Computed values

a-InGaZnO₄ at a low density of 5.24 g/cm³, O atom (neighbours In at 2.01 Å (which has 4 O), In at 2.11 Å (4 O), In at 2.14 Å (6 O); 2.23 Å from the defect) at an O vacancy (charge +1; the missing O was bonded to 2 In and 1 Zn; nearest metals Zn at 1.9 Å, In at 2.3 Å, In at 2.5 Å, Ga at 3.1 Å and Ga at 3.8 Å) by r2SCAN meta-GGA (remark: a learned potential made the glass; this form is never the stable one in HSE06) => l = 0 component of the spin population in the atom's PAW augmentation sphere 0.007 electrons, n_p↑ − n_p↓ within the atomic PAW sphere 0.028 electrons
amorphous In-Ga-Zn oxide (In:Ga:Zn = 1:2:1), In atom (neighbours O at 2.13, 2.15, 2.16, 2.19, 2.20 and 2.26 Å; nearest metal Zn at 2.90 Å; 5.13 Å from the defect) at an O vacancy holding one H (charge 0; as H on metal; the missing O was bonded to 1 In and 2 Ga; nearest metals In at 1.5 Å, Ga at 1.8 Å, Zn at 2.3 Å, Ga at 2.8 Å and Zn at 3.7 Å) by LAK on r2SCAN geometries (remark: a learned potential made the glass; this form is never the stable one in HSE06) => l = 0 component of the spin population in the atom's PAW augmentation sphere 0.002 electrons, n_p↑ − n_p↓ within the atomic PAW sphere 0.002 electrons, d-projected spin population within the atomic PAW sphere 0.001 electrons
amorphous In-Zn oxide (In:Zn = 1:5), O atom (neighbours Zn at 1.99 Å (which has 3 O), Zn at 2.03 Å (4 O), Zn at 2.06 Å (4 O), In at 2.24 Å (6 O); 2.49 Å from the defect) with the most spin in its sphere at interstitial H (charge 0; as H on metal; nearest metals Zn at 1.7 Å, Zn at 1.7 Å, In at 2.8 Å, Zn at 3.0 Å and In at 3.0 Å) by HSE06 on r2SCAN geometries (remark: a learned potential made the glass; the structure isn't a minimum in HSE06; this form is never the stable one in HSE06) => l = 0 component of the spin population in the atom's PAW augmentation sphere 0.004 electrons, n_p↑ − n_p↓ within the atomic PAW sphere 0.270 electrons
amorphous In-Ga-Zn oxide (In:Ga:Zn = 1:3:2), O atom (neighbours Ga at 1.84 Å (which has 3 O), Ga at 1.88 Å (4 O), Zn at 2.02 Å (4 O); 3.26 Å from the defect) at an O vacancy holding one H (charge 0; as H on metal; the missing O was bonded to 2 Ga and 1 Zn; nearest metals Zn at 1.4 Å, Ga at 1.9 Å, Ga at 2.3 Å, Zn at 3.1 Å and Zn at 3.7 Å) by r2SCAN meta-GGA (remark: a learned potential made the glass; this form is never the stable one in HSE06) => l = 0 component of the spin population in the atom's PAW augmentation sphere 0.004 electrons, n_p↑ − n_p↓ within the atomic PAW sphere 0.053 electrons
amorphous gallium zinc oxide with an atomic Ga:Zn ratio of 1:1, O atom (neighbours Zn at 1.92 Å (which has 4 O), Zn at 1.93 Å (5 O), Zn at 1.99 Å (4 O), Zn at 2.07 Å (4 O); 2.49 Å from the defect) at interstitial H (charge 0; as H on metal; nearest metals Zn at 1.7 Å, Zn at 2.4 Å, Ga at 2.6 Å, Zn at 2.9 Å and Ga at 3.0 Å) by LAK on r2SCAN geometries (remark: a learned potential made the glass; this form is never the stable one in HSE06) => l = 0 component of the spin population in the atom's PAW augmentation sphere 0.006 electrons, n_p↑ − n_p↓ within the atomic PAW sphere 0.120 electrons
amorphous 1:3:6 indium-gallium-zinc oxide, O atom (neighbours Ga at 1.87 Å (which has 4 O), Ga at 1.90 Å (4 O), Zn at 2.05 Å (4 O), Zn at 2.19 Å (4 O); H at 2.22 Å; 2.22 Å from the defect) at interstitial H (charge 0; as H on metal; nearest metals Zn at 1.8 Å, Zn at 1.8 Å, Ga at 2.4 Å, Ga at 2.7 Å and Zn at 3.0 Å) by r2SCAN meta-GGA (remark: a learned potential made the glass; the structure isn't a minimum in HSE06; this form is never the stable one in HSE06) => l = 0 component of the spin population in the atom's PAW augmentation sphere 0.005 electrons, n_p↑ − n_p↓ within the atomic PAW sphere 0.064 electrons
amorphous indium gallium oxide with an atomic In:Ga ratio of 1:1, O atom (neighbours Ga at 1.81 Å (which has 3 O), Ga at 1.96 Å (5 O), In at 2.19 Å (5 O); 3.11 Å from the defect) at an O vacancy (charge +1; the missing O was bonded to 1 In and 2 Ga; nearest metals Ga at 1.8 Å, Ga at 1.9 Å, In at 2.3 Å, In at 3.5 Å and Ga at 3.6 Å) by r2SCAN meta-GGA (remark: a learned potential made the glass; this form is never the stable one in HSE06) => l = 0 component of the spin population in the atom's PAW augmentation sphere 0.004 electrons, n_p↑ − n_p↓ within the atomic PAW sphere 0.047 electrons
amorphous In-Ga-Zn oxide (In:Ga:Zn = 4:1:1), O atom (neighbours Zn at 1.94 Å (which has 4 O), In at 2.11 Å (5 O), In at 2.17 Å (6 O), In at 2.17 Å (6 O); 2.59 Å from the defect) at interstitial H (charge 0; as H on metal; nearest metals Zn at 1.7 Å, In at 2.7 Å, In at 2.7 Å, In at 2.8 Å and In at 3.0 Å) by HSE06 on r2SCAN geometries (remark: a learned potential made the glass; this form is never the stable one in HSE06) => l = 0 component of the spin population in the atom's PAW augmentation sphere 0.003 electrons, n_p↑ − n_p↓ within the atomic PAW sphere 0.047 electrons
amorphous gallium zinc oxide with an atomic Ga:Zn ratio of 1:2, Zn atom (neighbours O at 1.94, 1.95, 1.98 and 2.17 Å; nearest metal Ga at 3.01 Å; 5.29 Å from the defect) at an O vacancy holding one H (charge 0; as H on metal; the missing O was bonded to 2 Ga and 1 Zn; nearest metals Zn at 1.9 Å, Ga at 2.0 Å, Ga at 2.0 Å, Zn at 2.5 Å and Ga at 3.3 Å) by r2SCAN meta-GGA (remark: a learned potential made the glass; it may ionize in a larger cell; this form is never the stable one in HSE06) => l = 0 component of the spin population in the atom's PAW augmentation sphere 0.007 electrons, n_p↑ − n_p↓ within the atomic PAW sphere 0.003 electrons, d-projected spin population within the atomic PAW sphere 0.003 electrons
amorphous 2:1:2 indium-gallium-zinc oxide, In atom (neighbours O at 2.05, 2.13, 2.17, 2.17 and 2.33 Å; nearest metal Ga at 2.99 Å; 4.63 Å from the defect) at an O vacancy holding one H (charge 0; as H on metal; the missing O was bonded to 3 In and 1 Ga; nearest metals Ga at 1.8 Å, In at 2.4 Å, In at 2.5 Å, In at 2.6 Å and Ga at 3.4 Å) by HSE06 on r2SCAN geometries (remark: a learned potential made the glass; it may ionize in a larger cell; this form is never the stable one in HSE06) => l = 0 component of the spin population in the atom's PAW augmentation sphere 0.006 electrons, n_p↑ − n_p↓ within the atomic PAW sphere 0.000 electrons, d-projected spin population within the atomic PAW sphere 0.000 electrons
am-Ga₂O₃, H atom (neighbours Ga at 1.58 Å (which has 2 O); nearest O at 2.26 and 2.66 Å) at an O vacancy holding one H (charge 0; as H on metal; the missing O was bonded to 2 Ga; nearest metals Ga at 1.2 Å, Ga at 2.2 Å, Ga at 3.2 Å, Ga at 3.5 Å and Ga at 3.5 Å) by LAK on r2SCAN geometries (remark: a learned potential made the glass; this form is never the stable one in HSE06) => l = 0 component of the spin population in the atom's PAW augmentation sphere 0.075 electrons
amorphous gallium zinc oxide with an atomic Ga:Zn ratio of 5:1, Ga atom (neighbours O at 1.87, 1.88, 1.98, 1.99 and 2.01 Å; nearest metal Ga at 2.71 Å; 4.67 Å from the defect) at an O vacancy holding one H (charge 0; as H on metal; the missing O was bonded to 3 Ga and 1 Zn; nearest metals Ga at 1.6 Å, Ga at 1.9 Å, Ga at 2.3 Å, Zn at 2.7 Å and Ga at 3.4 Å) by LAK on r2SCAN geometries (remark: a learned potential made the glass; this form is never the stable one in HSE06) => l = 0 component of the spin population in the atom's PAW augmentation sphere 0.001 electrons, n_p↑ − n_p↓ within the atomic PAW sphere 0.001 electrons, d-projected spin population within the atomic PAW sphere 0.000 electrons
amorphous gallium zinc oxide with an atomic Ga:Zn ratio of 1:5, O atom (neighbours Zn at 1.98 Å (which has 4 O), Zn at 2.04 Å (3 O), Zn at 2.06 Å (4 O), Zn at 2.09 Å (4 O); 3.1 Å from the defect) at an O vacancy holding one H (charge 0; as H on metal; the missing O was bonded to 2 Ga and 1 Zn; nearest metals Ga at 1.9 Å, Ga at 2.0 Å, Ga at 2.5 Å, Zn at 2.5 Å and Zn at 3.1 Å) by LAK on r2SCAN geometries (remark: a learned potential made the glass; this form is never the stable one in HSE06) => l = 0 component of the spin population in the atom's PAW augmentation sphere 0.011 electrons, n_p↑ − n_p↓ within the atomic PAW sphere 0.135 electrons
amorphous 2:3:1 indium-gallium-zinc oxide, Zn atom (neighbours O at 1.95, 2.11, 2.15, 2.26 and 2.38 Å; H at 1.76 Å; nearest metal Ga at 3.08 Å; 1.76 Å from the defect) at interstitial H (charge 0; as H on metal; nearest metals Zn at 1.8 Å, Ga at 2.6 Å, Ga at 2.7 Å, Ga at 2.9 Å and Zn at 3.1 Å) by r2SCAN meta-GGA (remark: a learned potential made the glass; this form is never the stable one in HSE06) => l = 0 component of the spin population in the atom's PAW augmentation sphere 0.006 electrons, n_p↑ − n_p↓ within the atomic PAW sphere 0.018 electrons, d-projected spin population within the atomic PAW sphere 0.044 electrons
amorphous indium zinc oxide with an atomic In:Zn ratio of 1:1, In atom (neighbours O at 2.08, 2.11, 2.16, 2.21, 2.23 and 2.51 Å; nearest metal Zn at 3.00 Å; 3.27 Å from the defect) at interstitial H (charge 0; as H on metal; nearest metals Zn at 1.8 Å, Zn at 1.8 Å, In at 2.9 Å, In at 3.0 Å and Zn at 3.2 Å) by LAK on r2SCAN geometries (remark: a learned potential made the glass; the structure isn't a minimum in HSE06; this form is never the stable one in HSE06) => l = 0 component of the spin population in the atom's PAW augmentation sphere -0.002 electrons, n_p↑ − n_p↓ within the atomic PAW sphere -0.002 electrons, d-projected spin population within the atomic PAW sphere 0.000 electrons
amorphous In-Zn oxide (In:Zn = 2:1), In atom (neighbours O at 2.10, 2.14, 2.20, 2.23 and 2.25 Å; nearest metal In at 3.07 Å; 3.64 Å from the defect) at interstitial H (charge 0; as H on metal; nearest metals Zn at 1.7 Å, Zn at 2.4 Å, In at 2.8 Å, In at 3.1 Å and Zn at 3.2 Å) by LAK on r2SCAN geometries (remark: a learned potential made the glass; the structure isn't a minimum in HSE06; this form is never the stable one in HSE06) => l = 0 component of the spin population in the atom's PAW augmentation sphere -0.001 electrons, n_p↑ − n_p↓ within the atomic PAW sphere -0.001 electrons, d-projected spin population within the atomic PAW sphere 0.000 electrons